Computed values

Crystal, Symmetry, System, Functional, Result
C2HfW2, R-3m, -, rVV10, DOS within ~0.2 eV of E_F 0.438 states/eV per atom
LuTi2InC, P4/mmm, -, SCAN, DOS within ~0.2 eV of E_F 0.719 states/eV per atom
HfTaNbC2, Imm2, +2% biaxial strain in the (001) plane, PBEsol, DOS within ~0.2 eV of E_F 0.337 states/eV per atom; energy difference ΔE with respect to the unstrained lattice 17.15 meV atom⁻¹; avg. in-plane stress (+ = tension) 9.728 GPa
marcasite FeTe2, Pnnm, at 3 GPa, LDA, DOS within ~0.2 eV of E_F 0.115 states/eV per atom
Re2Al, I4/mmm, -, rSCAN, DOS within ~0.2 eV of E_F 0.448 states/eV per atom; isotropically averaged Drude plasma energy 4.862 eV; free-carrier plasma energy in the ab plane 5.107 eV; Drude plasma frequency for light polarized along c 4.333 eV; orientationally averaged ρλ figure of merit 12.02 10⁻¹⁶ Ω m²; in-plane ρλ product 11.25 10⁻¹⁶ Ω m²
CoNi3Pd2, P3m1, -, r2SCAN, DOS within ~0.2 eV of E_F 0.996 states/eV per atom; electron spin polarization in an energy window around E_F -65.05 %; maximum local spin moment 2.025 Bohr magnetons
TiTaGaC, P-3m1, -, HISS, DOS within ~0.2 eV of E_F 0.219 states/eV per atom
HfNiZr2, P4/mmm, -, HISS, DOS within ~0.2 eV of E_F 0.877 states/eV per atom; Fermi-surface average of v_F 3.075 10⁵ m/s